{"compound": "proustite Ag3AsS3", "method": "r²SCAN", "net magnetic moment μ [μ_B/atom]": 0.00}
{"compound": "YTiO3F", "space_group": "C2/m", "method": "HSE06", "calculated smallest direct band-gap energy Eg,dir [eV]": 5.34}
{"compound": "Na3YBi2", "space_group": "Pmn21", "method": "r²SCAN with spin-orbit coupling", "Eg (r2SCAN+SOC) [eV]": 0.80}
{"compound": "NbNiAl", "space_group": "F-43m", "method": "r²SCAN", "enthalpy of formation [eV atom⁻¹]": -0.40}